First-principles data

formula; space group; case; method; vacuum work function [eV]
tetranickel nitride; Pm-3m; (110) surface plane, half a plane of Ni termination above Ni2N; DFT-r2SCAN; 4.73
CdCu2GeTe2Se2; C2; (11-1) surface plane, CdTeSe termination above Ge; r²SCAN+rVV10; 5.33
C15 Laves phase Pt2Ba; -; (111) surface plane, Ba termination above 3 Pt; DFT-r2SCAN; 1.84
Ga3MgSr; I-4m2; (101) surface plane, Mg termination above Ga; DFT-r2SCAN; 3.79
Hf2Ni3Rh3; Pmmm; (010) surface, ending in Hf2Rh2 over Ni3Rh; DFT-r2SCAN; 4.65
AlHfCo2; Fm-3m; (100) surface plane, HfAl termination above 2 Co; DFT-r2SCAN; 3.49
Nd3Li4Ge4; Immm; (001) surface plane, half a plane of Nd termination above NdGe2; DFT-r2SCAN; 2.57
Y5Rh2In4; Pbam; (110) surface, ending in 2 In over Rh; DFT-r2SCAN; 3.93